DFT results

Calculations on Pd6GeSi2 (space group #174) (+3% (0001) biaxial strain, out-of-plane dimension fixed) with DFT-PBE yield an average nearest-neighbor distance of 2.520 Å, a shortest Pd–neighbor distance in the first coordination shell of 2.487 Å and a longest Pd bond length in the first coordination shell of 3.024 Å.

With DFT-r2SCAN, we obtain for LuTaPtZn (space group #99) (using the ScTaPtZn cell parameters) an average nearest-neighbor distance of 2.769 Å and an average distance from the Lu site to its 14 nearest neighbors of 3.051 Å.